Calculations on the wet-etch step in which aqueous F⁻ breaks the Si-O bond of the SiO2 cluster model Si(OSiH3)2(OCH3)-OSiH3 (3 further explicit waters, etchant at 1 mol/L, associative path) with ωB97M-V/SMD//B3LYP-D4 (remark: this method missed its lab check; the change with temperature is unreliable) yield an overall free-energy barrier ΔG‡ (80 °C, largest climb from the reactants or any earlier minimum) of 90.8 kJ/mol and a log₁₀(k_TST/s⁻¹) per bond (80 °C, [etchant] = 1 M) of -0.6.
Calculations on a Hf atom (bonded to 5 O at 1.91 to 2.17 Å; 2.3 Å into the amorphous HfO2 from the SiO2/HfO2 interface nearest the channel's upper face) in a stack of HfO2/SiO2 on Si(110) with PBEsol ΔSCF on HSE06 geometries (remark: atoms' shifts narrowly missed their lab check; one small model of the interface; a final state kept from drawing electrons into an empty level; the frozen core made Hf's shifts 21% too large in test molecules) yield a Hf 4f core-level shift with respect to the mean binding energy in the a-HfO2 interior of 0.16 eV, an initial-state (IS) term of the Hf 4f core-level shift (CLS) with the mean line inside the amorphous HfO2 taken as zero of 0.07 eV and a ΔBE(Hf 4f) from final-state screening (vs. a-HfO2 interior average) of 0.09 eV.